Crystal, Symmetry, Case, Method, net magnetization [Bohr magnetons per atom]
RuHfSr₂O₆, P4/mmm, +3% biaxial strain in the (110) plane, GGA-PBE, 0.2
Cu₂Co, I4/mmm, -, GGA-PBE, 0.5
Ni₂FeMn, Pmmm, "+2% biaxial strain in the (001) plane, other dimensions held", AM05, 0.0
InV₃O₆, R3, on the lattice of V3GaO6, PW91, 0.2